Simulation summary

Q: What does DFT (r2SCAN) give for rhombohedral In2Ga5N7 (R3m, no. 160)?
A: The hole eff. mass (directional harmonic avg.) is 0.427 m0.

Task: estimate the DFT (PBEsol) result for monoclinic MgGeS3 (C2/c, no. 15).
Answer: hole eff. mass (directional harmonic avg.) 1.187 m0

Task: estimate the WC result for anticotunnite Li2O (+3% biaxial strain in the (100) plane).
Answer: hole eff. mass (directional harmonic avg.) 1.536 m0

Task: estimate the hybrid DFT (HSE06) result for Cd3MnS3Se (Amm2).
Answer: hole eff. mass (directional harmonic avg.) 0.356 m0, largest local magnetic moment (spin contribution) 4.480 μ_B and median energy of optical transitions 6.754 eV

Task: estimate the GLLB-SC result for triclinic Nb2O5 (P-1, no. 2).
Answer: hole eff. mass (directional harmonic avg.) 1.119 m0

Q: What does LAK give for double perovskite K2LiAlH6?
A: The hole eff. mass (directional harmonic avg.) is 0.682 m0 and the median energy of optical transitions is 7.557 eV.

Task: estimate the DFT (r2SCAN) result for rhombohedral Sr2SiGeH12 (R-3m, no. 166) (+1.2% biaxial strain in the (0001) plane) (remark: doubtful).
Answer: hole eff. mass (directional harmonic avg.) 0.764 m0

Task: estimate the MS0 result for tetragonal Cd2Be3Te5 (I-4m2, no. 119).
Answer: hole eff. mass (directional harmonic avg.) 0.295 m0